First-principles data

- a-In-Ga-O (cation ratio In:Ga = 2:1), O atom (bonded to 1 In and 2 Ga; 2.70 Å from the defect) at an O vacancy (charge +2; the missing O was bonded to 1 In and 2 Ga; nearest metals Ga at 2.3 Å, Ga at 2.4 Å, In at 2.4 Å, Ga at 3.1 Å and Ga at 3.1 Å): HSE06 on r²SCAN geometries (remark: such values missed their lab check; a learned potential made the glass; the structure isn't a minimum in HSE06; includes a lasting rearrangement of the glass) NQCC C_Q for ¹⁷O 4.79 MHz
- amorphous InGaZnO4 generated with a cooling rate of 3 K/ps, Ga atom (neighbours O at 1.84, 1.84, 1.86 and 1.90 Å; nearest metal Zn at 3.08 Å; 3.13 Å from the defect) at an O vacancy (charge +2; the missing O was bonded to 1 Ga and 2 Zn; nearest metals Ga at 2.0 Å, Zn at 2.1 Å, Zn at 2.7 Å, Ga at 3.1 Å and Ga at 3.1 Å): DFT-r2SCAN (remark: such values missed their lab check; a learned potential made the glass; the structure isn't a minimum in HSE06; includes a lasting rearrangement of the glass; the sign means little, as η is near 1) quadrupole interaction constant C_Q of the ⁷¹Ga nucleus -10.5 MHz, quadrupole asymmetry parameter η 0.94
- cubic boron arsenide (F-43m, no. 216), Fe_i center, charge q = 0, 2S = 2, n_def = 1×10²⁰ cm⁻³: HSE06 (partly with r²SCAN force constants) + T-matrix and Boltzmann transport (remark: the same calculation in r2SCAN missed its lab check; leaves out scattering by the defect's spin or reorientation; from a small supercell, whose images affect the defect strongly) phonon thermal conductivity at room temperature including only the defect's force-constant perturbation and not its mass 189 W/(m K)
- aluminum nitride, (Si_Al + v_Al) complex, net charge -2 e: DFT-r2SCAN (remark: such values missed their lab check, which had only other elements) initial-state Al 2p core-level binding energy shift relative to the pristine crystal for an atom 4.1 Å from the defect center (higher value of 2 inequivalent site types at that distance) -0.45 eV, initial-state Al 2p core-level binding energy shift relative to the pristine crystal for an atom 4.6 Å from the defect center -1.36 eV
- reaction Ni(dmap)* → Ni* + dmap* on Ni/Si-terminated NiSi(111), dmap: 1-dimethylamino-2-propoxide: r²SCAN+rVV10//rev-vdW-DF2 (remark: this method puts whole depositions too far uphill) ΔEr (each adsorbed species calculated separately) 0.39 eV
- wurtzite ZnO (P63mc), F on O's site next to a vacancy of Zn, in its lowest form at each charge: DD-r²SCAN (remark: not checked against measurements) (0/-1) charge transition level above the VBM 1.27 eV, d(ET − EV)/dp, 0/-1 level -13 meV/GPa, pressure derivative of the (0/-1) level depth below the conduction-band minimum 28 meV/GPa
- gas-phase dissociative ionization e⁻ + Ni(CO)3(thf) → Ni(CO)3⁺ + THF + 2 e⁻, thf: tetrahydrofuran: r²SCAN-D4//ωB97X-D3(BJ) (remark: not checked against measurements; the double hybrid and the other functionals disagree) thermochemical threshold Eth(0 K) 9.23 eV
- α-cristobalite SiO2(101) with a surface NH2 density of 4.9 nm⁻², loss peak (mostly the scissor of NH2 bonded to Si; the lower in wavenumber of 2 such) in the infrared difference spectrum (after less before, reacting groups only, field normal to the surface, 20 cm-1 line width) of the step N-H* + Hf(NEtMe)4 → N-Hf(NEtMe)3* + HNEtMe, cell area 1.6 nm²: r²SCAN+rVV10 (remark: such values missed their lab check in r2SCAN+rVV10; one of several forms of this termination; the product may have lower forms) harmonic frequency 1562 cm-1
- the reaction Ti(CH3)2* → Ti(CH2)(CH3)* + H* on Al-terminated Al3Ti(110): optB88-vdW//rev-vdW-DF2 (remark: the same calculation in rev-vdW-DF2 missed its lab check; the barrier may be too low, as DFT didn't follow the whole path) barrier height from the adsorbed reactant to the transition state 0.78 eV
- the gas-phase dissociative electron attachment e⁻ + SiCl2BrI → SiCl2Br + I⁻: PBE0-D3(BJ)//ωB97X-D3(BJ) (remark: not checked against measurements) thermochemical threshold Eth(0 K) 0.04 eV
- clean (0001) surface of ruthenium, reaction [C6H17N2Si]* + Ru(dmbd)(CO)3 → [C6H17N2Si]Ru(dmbd)(CO)2* + CO (Ru(dmbd)(CO)3 = tricarbonyl(2,3-dimethylbutadiene)ruthenium) at a full inhibitor layer of bis(dimethylamino)dimethylsilane (bound by SiMe2(NMe2)2 → SiC6H17N2* + ½ H2; 1.9 per nm²), cell footprint 1.57 nm², gas pressure set to 10 Pa: transition-state theory on optB88-vdW//r²SCAN+rVV10 (remark: not checked against measurements; an unconfirmed saddle; with estimated vibrations) log10 of net reaction events per site per second at 150 °C, disregarding competing reactions -13.7, log10 of net reaction events per site per second at 250 °C, disregarding competing reactions -11.7, log10 of net reaction events per site per second at 350 °C, disregarding competing reactions -10.2
- hexagonal Nb3S4 (niobium sulfide) (P63/m, no. 176), r2SCAN-relaxed structure: LAK ρλ along the a axis at constant λ 121 ×10⁻¹⁶ Ω m², (ρ₀λ)_c, constant mean free path 18.6 ×10⁻¹⁶ Ω m², ρλ product (constant mean free path, from the direction-averaged conductivity) 42.7 ×10⁻¹⁶ Ω m²
- β-silicon nitride, (C_N + Ge_Si) complex, charge -1, on the N site with 3 Si at 1.73 to 1.74 Å, atom: Ge with 1 C at 1.80 Å and 3 N at 1.85 Å, part of the defect: DFT-r2SCAN QTAIM atomic charge of Ge in the ground state 2.01 e
- wurtzite Ga0.75Sc0.25N doped with 16.7% B on the cation sites, fully relaxed, single Ga28Sc12B8N48 SQS, single domain: DFT-HSE06 (remark: not checked against measurements) elastic constant C11 311 GPa, elastic constant C12 145 GPa, elastic constant C13 126 GPa, elastic constant C33 275 GPa, elastic constant C44 88 GPa
- bare W(110), reaction HfCp2Me2 → Hf(C5H5)2Me* + Me* (HfCp2Me2 = bis(cyclopentadienyl)dimethylhafnium) at a full inhibitor layer of butylphosphonic acid (bound by BuPO3H2 → PC4H10O3* + ½ H2; 5.4 per nm²), less one molecule per cell,, 1.48 nm² cell: r²SCAN+rVV10 (remark: not checked against measurements; from a constrained structure, not a true saddle; the inhibitors move aside, over an unknown barrier; the reference layer relaxed to a lower form) energy of the transition state with respect to the separated reactants 5.51 eV, shift of the transition-state energy by the inhibitor, inhibited less uninhibited surface, each at its best site 7.91 eV
- gaseous B(OEt)⁻, doublet, in loosely held pieces, anion of: ethoxoboron: ωB97X-D3(BJ) zero point energy (ZPE) 1.749 eV
- hexagonal TaZn2 intermetallic (P63/mmc, no. 194), r2SCAN-relaxed structure: DFT-r2SCAN ballistic conductance per unit area across the (0001) plane 0.319 ×10¹⁵ S/m², ballistic conductance per unit area across the (10-10) plane 0.251 ×10¹⁵ S/m², ballistic conductance per unit area across the (11-20) plane 0.247 ×10¹⁵ S/m², ballistic conductance per unit area across the (10-11) plane 0.270 ×10¹⁵ S/m²
- bcc tantalum, diffusion of Ta-site W via Ta vacancies, path: the lowest for long-range travel: RPBE (remark: the same calculation in PBEsol missed its lab check) migration volume (positive if pressure raises the barrier) 1.0 Å^3, dE_m/dε for in-plane biaxial strain, (110) plane (ε > 0 in tension, min. over orientations) -19 meV/%, rate of change of the diffusion barrier with equibiaxial tensile strain in the (110) plane, highest value over orientations -4 meV/%, strain sensitivity of the diffusion (migration) barrier, ∂Em/∂ε, uniaxial stress along [100], tension positive -3 meV/%
- a-Ga-Zn-O (cation ratio Ga:Zn = 1:1), O atom (neighbours Ga at 1.91 Å (which has 4 O), Ga at 1.91 Å (4 O), Zn at 2.01 Å (3 O), Zn at 2.14 Å (4 O); 2.68 Å from the defect) at an O vacancy holding one H (charge +1; as H on metal; the missing O was bonded to 1 Ga and 3 Zn; nearest metals Zn at 1.7 Å, Zn at 1.8 Å, Zn at 2.6 Å, Ga at 3.2 Å and Ga at 3.2 Å): HSE06 ΔSCF on r²SCAN geometries (remark: not checked against measurements; a learned potential made the glass; includes a lasting rearrangement of the glass; without the cell's charged background, about 0.2 eV higher per unit of positive charge) O 1s core-level shift (CLS) from the mean O binding energy in the pristine film 0.84 eV
- 4-layer stack of InSe in AbbA BccB CbbC BaaB stacking, stacking notation starts at the bottom, capitals mark anions: rev-vdW-DF2 (remark: not checked against measurements) energy of the valence band top measured from the vacuum level above -5.648 eV, CBM energy referenced to the top-surface vacuum level -5.038 eV
- the Al adatom on Al/Y-terminated D019 Al3Y(0001), ideal cut: PBEsol + transition-state theory with r²SCAN vibrations (remark: the same calculation in r2SCAN missed its lab check on pure metals' adatoms; this ideal face wouldn't be stable in equilibrium) log10 of the defect diffusivity in cm²/s at 300 °C -7.1
- NH/TiN(111) (1 ML, bulk-continuation N sites), Cl atom (in Cl3Ti; bonded to Ti; accepting an H bond from N; Cl-Ti 2.43 Å) of the adsorbed product of the step N-H* + TiCl4 → N-TiCl3* + HCl, coverage 1.08 × 10¹⁴ cm⁻²: r²SCAN ΔSCF on r²SCAN+rVV10 geometries (remark: its lab check passed, but had no case like this; an idealized termination; the product may have lower forms) Fermi-referenced Cl 2p3/2 XPS binding energy calibrated to a single measured peak 197.53 eV
- a-In-Ga-O (cation ratio In:Ga = 1:1), Ga atom (bonded to 4 O; 3.94 Å from the defect) at an O vacancy (charge 0; the missing O was bonded to 2 In and 1 Ga; nearest metals In at 1.6 Å, In at 1.8 Å, Ga at 2.2 Å, Ga at 3.6 Å and Ga at 3.7 Å): DFT-r2SCAN (remark: such values missed their lab check; a learned potential made the glass) quadrupole interaction constant C_Q of the ⁷¹Ga nucleus 6.9 MHz, quadrupole asymmetry parameter η 0.52
- hydrogen interstitial (H_i) in amorphous In-Ga oxide with In:Ga = 1:5, 180-atom model no. 3, EF = E_CBM, chemical potential from ½H2: DFT-HSE06 (remark: a learned potential made the glass; not checked against measurements) minimum formation energy among the sites for charge +1 -1.05 eV, minimum E_form over sites (q = -1, non-hydride structures omitted at q = -1) 0.73 eV